Simulation summary

| formula | system | method | remark | result |
|---|---|---|---|---|
| *CH$_{3}$CH → *CH$_{2}$CH + *H on the Al/Ru-terminated RuAl(110) facet | - | r2SCAN+rVV10//rev-vdW-DF2 | not checked against measurements; the slab's lower magnetic state isn't used | reaction energy with each species adsorbed separately -0.37 eV |
| the reaction Al(acac)(CH3)* → Al(acac)* + CH3* on Pt(111) | acac: acetylacetonate | RPBE//rev-vdW-DF2 | this method puts whole depositions too far uphill | reaction energy with each species adsorbed separately -0.54 eV |
| reaction ZrCp2Cl* + AlH3Cl* → ZrHCp2Cl* + AlH2Cl* on Al-terminated D023-ZrAl3(110) | - | r2SCAN+rVV10//rev-vdW-DF2 | this method puts whole depositions too far uphill | reaction energy with each species adsorbed separately -0.58 eV |
| *Hf(NH$_{2}$)I$_{4}$ → *Hf(NH$_{2}$)I$_{3}$ + *I on the Hf/N-terminated HfN(100) facet | - | RPBE//rev-vdW-DF2 | this method puts whole depositions too far uphill | reaction energy with each species adsorbed separately -0.88 eV |
| the reaction CHC* → CH* + C* on Ru/Si-terminated CsCl-type RuSi(110) precovered with 14.4 Si per nm² | 0.97 nm² cell | rev-vdW-DF2 | not checked against measurements; an adsorbed state may be short-lived; the surface itself rearranges | reaction energy with each species adsorbed separately -0.96 eV |
| cleavage of the ring–SiCl$_{3}$ bond in cyclo[C(CH$_{3}$)(SiCl$_{3}$)CHCHCHCH]*, giving (MeCp)* and SiCl$_{3}$*, on the (210) face of HfSi terminated by Si (axes b < c < a) | - | RPBE//rev-vdW-DF2 | not checked against measurements | reaction energy with each species adsorbed separately -2.06 eV |
| OH-terminated α-cristobalite SiO$_{2}$(101) with 4.9 OH nm⁻² as single silanols | reaction O-GaEt2* + H2O2 → O-GaEt(OOH)* + C2H6 (co-reactant's ligand exchange; following O-H* + GaEt3 → O-GaEt2* + C2H6; the grafted Ga is bonded to one O and one OH of the surface), 1.63 nm² supercell | HSE06-D3(BJ)//r2SCAN+rVV10 | not checked against measurements | reaction energy from separated reactants to separated products -0.78 eV; reaction energy from separated reactants to separated products at the most favorable site found -1.05 eV; net energy change for adsorption plus surface reaction, starting from separated reactants and excluding product desorption -0.85 eV; desorption energy of the gaseous byproduct 0.07 eV |
| reaction AlH(dmap)* → Al(dmap)* + H* on Al/Cu-terminated θ-CuAl2(101) | dmap: 1-dimethylamino-2-propoxide | rev-vdW-DF2 | this method puts whole depositions too far uphill | reaction energy with each species adsorbed separately -0.12 eV |
| a-Si$_{3}$N$_{4}$ surface at coverages of 4.3 nm⁻² for NH$_{2}$ and 4.3 nm⁻² for NH | etch step (*N)2SiF2 + HF(g) + HF(g) → (*N)SiF3 + *NH + HF(g) (HF breaking the Si-N back bond, with a second HF as the proton's relay; once the site has reacted with 1 HF), 1.16 nm² slab cell, reaction at the Si with starting bonds of 1.59 and 1.60 Å to F and 1.71 and 1.73 Å to N, of which the 1.71 Å one is cleaved | HSE06-D3(BJ)//r2SCAN+rVV10 | not checked against measurements; one patch of a glass that a learned potential made; one site of one small amorphous model; the surface is metastable, as it has a lower form | reaction energy from separated reactants to separated products at the most favorable site found -1.39 eV |
| amorphous-phase Al$_{2}$SiO$_{5}$ | reaction Si-O + HCl → Si-Cl + H-O of one molecule with one Si-O bond, lowest obtained in a survey of bonds of the same type | r2SCAN+rVV10 | this method missed its lab check on reaction energies; a learned potential made the glass; the search is unsure in glasses with a metal | reaction energy relative to the gas-phase molecule and the pristine glass (negative = exothermic) 0.01 eV |
| clean (110) facet of rutile-structured TiO$_{2}$ | etch step *OH + *OH → *O + H2O(g) (H2O forming from OH and a neighbouring OH; once the site has reacted with 2 HCl), 1.15 nm² surface cell | rev-vdW-DF2//r2SCAN+rVV10 | not checked against measurements; other bonds change too; sensitive to the slab's thickness; the initial surface may have a lower form | reaction energy to separated products at the most favourable site found 1.35 eV |
| the reaction CH3OH* → CH2OH* + H* on Mo(321) precovered with 2.7 CH2CHCH2 per nm² | 1.11 nm² cell | r2SCAN+rVV10//rev-vdW-DF2 | not checked against measurements | reaction energy with each species adsorbed separately -0.60 eV |
| clean GaAs(111)A-2×2 | reaction GaCl3(g) → GaCl2* + Cl* (dissociative adsorption; GaCl2 goes to the As atom and Cl to the Ga atom) at two bonded surface atoms (bare Ga and bare As), 1.66 nm² cell | RPBE//r2SCAN+rVV10 | not checked against measurements; other bonds change too | energy of the product relative to the separated reactants -1.19 eV |
| AlH(CH$_{3}$)$_{2}$* dissociation to Al(CH$_{3}$)$_{2}$* and H* on the Al/Sc-terminated Al$_{3}$Sc(111) surface at a preadsorbed CH$_{3}$ coverage of 8.6 nm⁻² | surface cell area 1.16 nm² | RPBE//rev-vdW-DF2 | this method puts whole depositions too far uphill | reaction energy with each species adsorbed separately 0.38 eV |
| bond cleavage in adsorbed MoOI$_{3}$ yielding MoOI$_{2}$* + I* on the Mo/Si termination of tetragonal MoSi$_{2}$(110) | - | rev-vdW-DF2 | this method puts whole depositions too far uphill | reaction energy with each species adsorbed separately 0.13 eV |
| Si(100)-(2×1), with one Cl on each dimer atom | etch step (*Ge)SiCl3 + *Si-Cl → *Ge-*Si + SiCl4(g), where the two that stay were already bonded before the step (SiCl4 leaving, with a neighbour's Cl; once the site has reacted with 2 Cl2; Ge in place of two of the site's Si neighbours), 1.18 nm² cell | RPBE//r2SCAN+rVV10 | r2SCAN+rVV10 missed its lab check on desorption; includes the strain of a crowded layer | ΔE$_{r}$ for forming the separated products -2.92 eV |
| HCOOH* → HCO* + OH* on the Ru(10$\bar{1}$5) surface with 1.8 (Cp) nm⁻² preadsorbed | surface cell area 1.69 nm² | RPBE//rev-vdW-DF2 | not checked against measurements | reaction energy with each species adsorbed separately -0.49 eV |
| *CH$_{3}$N → *CH$_{2}$N + *H on the Si/Ti-terminated Ti$_{5}$Si$_{3}$(0001) facet | - | optB88-vdW//rev-vdW-DF2 | not checked against measurements; the program warned about an electronic state | reaction energy with each species adsorbed separately -0.64 eV |
| a-SiC:H with 42 at.% H (modeled as Si$_{40}$C$_{44}$H$_{60}$) | reaction Si-Si + CH3OH → Si-OCH3 + H-Si of one molecule with one Si-Si bond, arithmetic mean across 3 typical bonds | r2SCAN on r2SCAN+rVV10 geometries | the same calculation in r2SCAN+rVV10 missed its lab check on reaction energies; the glass is a bond-switching model; many such bonds gave no path | reaction energy relative to the gas-phase molecule and the pristine glass (negative = exothermic) 1.03 eV |
| hydrogen-covered AlN(000$\bar{1}$) | reaction AlCl3(g) + H* → AlCl2* + HCl(g) (exchange with a surface group; the molecule's Cl atom bonds to the surface group's H atom, and the rest of the molecule stays on the surface) at a surface N atom, 3/4 of top-layer atoms capped by H, 1.00 nm² supercell | r2SCAN+rVV10 | not checked against measurements | reaction energy from separated reactants to separated products -0.52 eV |
| amorphous Ga2O3 | reaction Ga-O + HBr → Ga-Br + H-O of one molecule with one Ga-O bond, at one 1.96 Å bond picked for a low transition state, with the attacked Ga bonded to 5 O, and the leaving O to 3 Ga at angles of 95° and 106° to the bond | rev-vdW-DF2 on r2SCAN+rVV10 geometries | the same calculation in r2SCAN+rVV10 missed its lab check on reaction energies; a learned potential made the glass; other bonds change too; the search is unsure in glasses with a metal; the molecule falls apart with no barrier; includes a lasting rearrangement of the glass | reaction energy relative to the gas-phase molecule and the pristine glass (negative = exothermic) -0.78 eV |
| dissociation of adsorbed CH$_{2}$CHCHC into adsorbed CHCHCHC and H on Ir(100) | - | r2SCAN+rVV10//rev-vdW-DF2 | not checked against measurements | reaction energy with each species adsorbed separately -0.54 eV |
| surface reaction CHCCHCHO* + O* ⟶ CHCCHCO* + OH* on the Rh(100) slab | - | optB88-vdW//rev-vdW-DF2 | not checked against measurements | reaction energy with each species adsorbed separately 0.04 eV |
| the reaction Si3H8* → SiH3SiHSiH3* + H* on Si-terminated IrSi(011) (axes b < a < c) precovered with 2.5 CH2CHCH2 per nm² | 1.57 nm² cell | r2SCAN+rVV10//rev-vdW-DF2 | not checked against measurements; it may split as it lands; the layer rearranges into a higher form than its reference, and a lower one may exist; an adsorbate has partly split | reaction energy with each species adsorbed separately -1.70 eV |
| the reaction Al(CH3)Cl* → Al(CH3)* + Cl* on Al-terminated NiAl(100) | - | RPBE//rev-vdW-DF2 | this method puts whole depositions too far uphill | reaction energy with each species adsorbed separately -0.64 eV |
| the reaction CH2C(C)NH2* → CHC(C)NH2* + H* on Co/Si-terminated CoSi2(110) | - | r2SCAN+rVV10//rev-vdW-DF2 | not checked against measurements | reaction energy with each species adsorbed separately 0.13 eV |
| bixbyite-structure In$_{2}$O$_{3}$(111) surface hydroxylated with 3.4 bridge-bonded OH per nm² | reaction O-H* + SiH2(NEt2)2 → O-SiH2(NEt2)* + HNEt2 (first ligand exchange), 1.78 nm² surface cell | RPBE//r2SCAN+rVV10 | not checked against measurements | reaction energy from separated reactants to separated products -0.01 eV; reaction energy at the most stable site found, from separated reactants to separated products -0.18 eV; E$_{rxn}$ with the gaseous product still adsorbed, relative to the separated reactants 0.93 eV; desorption energy E$_{des}$ (gaseous product) -0.93 eV |
| otherwise clean GaP(110) | reaction Cl* + H* → HCl(g) (recombinative desorption) at two top atoms that face each other across a trough (Ga-Cl and P-H), 1.25 nm² supercell | RPBE//r2SCAN+rVV10 | not checked against measurements | E(separated products) − E(initial state) 0.78 eV; reaction energy excluding product desorption 0.84 eV; desorption energy of the gaseous byproduct -0.06 eV |
| CH$_{2}$CHCH(ads) → CHCHCH(ads) + H(ads) on NiSi(010) (Ni/Si termination, b < a < c) | - | optB88-vdW//rev-vdW-DF2 | not checked against measurements | reaction energy with each species adsorbed separately 0.13 eV |
| reaction Al(dmap)I2* → Al(dmap)I* + I* on Al/Cu-terminated η2-CuAl(001) (axes b < c < a) | dmap: 1-dimethylamino-2-propoxide | r2SCAN+rVV10//rev-vdW-DF2 | this method puts whole depositions too far uphill | reaction energy with each species adsorbed separately -0.04 eV |
| step NH$_{3}$* + Br* -> NH$_{2}$* + HBr* over Sc/Si-terminated ScSi(010), axes c < a < b | - | rev-vdW-DF2 | not checked against measurements | reaction energy with each species adsorbed separately 1.84 eV |
| GaF$_{3}$(01$\bar{1}$2) at its fivefold site | ligand transfer F* + SiCl4 → Cl* + SiFCl3, which hands Cl to a top Ga atom (originally bonded to 5 F; already with 1 Cl in place of as many F), 2.01 nm² surface cell | HSE06-D3(BJ)//r2SCAN+rVV10 | not checked against measurements; other bonds change too; the ligand ends on another atom | reaction energy from the separated reactants to the separated products -0.96 eV; desorption energy of the product molecule 0.14 eV |